Ag3Zn3In (P63/m)
functional: r2SCAN
occupation n_5p per In atom: 3.0
E_F-referenced center of mass of the occupied In 5p partial DOS: -3.39 eV

CaAu2Sn (P63/mmc, #194)
functional: r2SCAN
occupation n_5d per Au atom: 9.7
E_F-referenced center of mass of the occupied Au 5d partial DOS: -4.79 eV
occupation n_5s per Sn atom: 1.7
E_F-referenced center of mass of the occupied Sn 5s partial DOS: -7.44 eV
occupation n_5p per Sn atom: 3.2
E_F-referenced center of mass of the occupied Sn 5p partial DOS: -3.06 eV

Cs2MgZnSb2 (Ibam, #72)
functional: r2SCAN+rVV10
occupation n_5p per Sb atom: 4.8
normalized first moment of the occupied Sb 5p projected density of states about the VBM: -1.73 eV

BaScAu (P4/nmm, #129)
functional: r2SCAN
occupation n_5p per Ba atom: 6.0
E_F-referenced center of mass of the occupied Ba 5p partial DOS: -14.13 eV
occupation n_3d per Sc atom: 1.9
E_F-referenced center of mass of the occupied Sc 3d partial DOS: -1.60 eV
occupation n_5d per Au atom: 9.6
E_F-referenced center of mass of the occupied Au 5d partial DOS: -5.02 eV